| Compound | Space group | Functional | Bulk modulus [GPa] |
|---|---|---|---|
| ZnZr$_{6}$Sn | P$\bar{6}$m2, #187 | PBEsol | 107 |
| HfIn5Pt4 | C2/m | MACE-MPA-0 (machine-learned potential) | 104 |